A (112̄0) slab of Y₂PdAs₂ (P6₃mc) (8.5 Å thick) was studied in DFT-PBEsol, where its surface energy equals 1.34 J/m². Within mBEEF, a neutral Co self-interstitial in NbCoGe (F4̄3m) (48-atom simulation cell, with respect to the elemental phases) (remark: doubtful: it includes the strain energy of another functional's geometry) is found to have a defect formation energy of 0.94 eV. A neutral interstitial B atom in Mg₃Y₃AuAgCu (P3) (27-atom simulation cell, with respect to the elemental phases) was studied in DFT (LDA) (remark: doubtful: it includes the strain energy of another functional's geometry), where its defect formation energy equals 0.68 eV. Within r²SCAN+D3(BJ)-ATM, Hf substituting for Sc in Sc2MoAl3 (R-3m) (1 in 16) is found to have a density of states within about 0.4 eV of the Fermi level of 0.661 states/eV per atom. Within DFT-r2SCAN, RhPt₂Zn₄ (I4/mmm) is found to have a lattice constant a of 5.809 Å and a lattice constant c of 6.318 Å. Within DFT-HSE06, a (101) slab of Ba₅AgZn₄ (P4/mmm) (11.8 Å thick) is found to have a work function of 2.70 eV. Bi₄SiGeO₁₀ (Cm) was studied in DFT-PBEsol, where its hole mass (harmonic mean over directions) equals 1.424 m_e, its median energy of the optical transitions equals 6.666 eV and its energy of mixing from Bi2SiO5 and Bi2GeO5 in the Cmc21 structure equals 3.541 meV/atom. Within MACE-MPA-0 (machine-learned potential), LiFeTi₂O₆ (R3) (remark: not the ground state) is found to have a volume of 10.4 Å³ per atom.